We ran r2SCAN+rVV10 on the band of the antisymmetric C-H stretch of CH3 bonded to Si (6 modes per cell) at the reacting site before the step O-SiMe3* + ZrCp(NMe2)3 → O-Zr(C5H5)(NMe2)2* + SiMe3(NMe2) (earlier: SiMe3(NMe2) binds at O-H and loses NMe2 as HNMe2) on low-cristobalite SiO<sub>2</sub>(101) (single-silanol coverage: 4.9 nm⁻²) (lateral cell size 1.6 nm²) (remark: such values missed their lab check in r2SCAN+rVV10) and found that its harmonic wavenumber of the band's lowest mode is 3089 cm-1, its harmonic wavenumber of the band's highest mode is 3098 cm-1, its harmonic wavenumber (as seen by a field normal to the surface) is 3097 cm-1 and its harmonic wavenumber (as seen by a field parallel to the surface) is 3091 cm-1.
When the band of the rock of NH2 bonded to Si (3 modes per cell) at the reacting site before the step N-H* + SiPh(OMe)3 → N-SiPh(OMe)2* + MeOH on β-Si3N4(0001) with 6.0 NH2 and 6.0 NH per nm² (1.5 nm² cell) is calculated with r2SCAN+rVV10 (remark: such values missed their lab check in r2SCAN+rVV10), the harmonic wavenumber of the band's lowest mode is 874 cm-1 and the harmonic wavenumber of the band's highest mode is 909 cm-1.
When the band of the bend of SiH bonded to Ge and two Si (2 modes per cell) at the reacting site after the step B2H6(g) → BH3* + BH3(g) (at two bonded surface atoms (bare Ge and bare Ge)) on H-terminated Si(110) (apart from the reaction site) (lateral cell size 1.3 nm²) is calculated with r2SCAN+rVV10 (remark: the product may have lower forms), the harmonic wavenumber of the band's lowest mode is 618 cm-1 and the harmonic wavenumber of the band's highest mode is 646 cm-1.
When the band of the bend of OH bonded to two Ir (2 modes per cell) at the reacting site before the step OH* → O* + H* (earlier: OH is adsorbed alone) on bare Ir(111) (1.0 nm² cell) is calculated with r2SCAN+rVV10 (remark: such values missed their lab check in r2SCAN+rVV10), the harmonic wavenumber of the band's lowest mode is 743 cm-1 and the harmonic wavenumber of the band's highest mode is 753 cm-1.
When the band of the Mo-F stretch of F bonded to Mo and W (4 modes per cell) at the reacting site before the step WF5* → WF4* + F* (earlier: WF6 dissociates at its bond to F) on clean (110) surface of molybdenum (lateral cell size 1.1 nm²) is calculated with r2SCAN+rVV10 (remark: such values missed their lab check in r2SCAN+rVV10), the harmonic wavenumber of the band's lowest mode is 302 cm-1 and the harmonic wavenumber of the band's highest mode is 361 cm-1.